Task: estimate the r²SCAN with semicore states result for an O atom (bonded to 1 In, 1 Ga and 1 Zn at 1.81 to 2.29 Å) in amorphous InGaZnO4 of low density (5.24 g/cm³) (defect-free, quenched sample 7) (remark: such values missed their lab check; a learned potential made the glass).
Answer: quadrupole coupling C_Q of ¹⁷O 5.14 MHz

Q: What does PBEsol give for Pd₃TlH (Pm3̄m, #221) (r2SCAN-relaxed structure)?
A: The product ρλ of resistivity and mean free path (constant mean free path) is 47.8 ×10⁻¹⁶ Ω m².

Task: estimate the PBEsol + Landauer transport result for Co at the Σ27 (115)[1-10] symmetric tilt grain boundary in fcc Cu (substituting for Cu, 3.01 solute atoms per nm²) (remark: the same calculation in r2SCAN missed its lab check on pure metals' clean boundaries; may depend on the cell's size; the solute hardly binds there; the solute's site lies off the boundary plane; the functionals differ widely on the added resistance; what a magnetic solute adds depends strongly on the functional; may not be converged; the boundary changed form in its last relaxation).
Answer: specific resistance of one spin channel alone (spin up) 0.268 fΩ m² and specific resistance of one spin channel alone (spin down) 0.796 fΩ m²

Task: estimate the r2SCAN result for an O atom (bonded to 4 Zn; 3.04 Å from the defect) at interstitial H (charge -1; as a hydroxyl; nearest metals Zn at 2.3 Å, Zn at 2.4 Å, Zn at 2.5 Å, In at 2.8 Å and Zn at 3.0 Å) in amorphous In-Zn oxide (In:Zn = 1:2) (remark: such values missed their lab check; a learned potential made the glass; metals trap two of the electrons, and in HSE06 such forms are almost never as stable as charge +1).
Answer: quadrupole coupling C_Q of ¹⁷O 2.39 MHz and field-gradient asymmetry η 0.38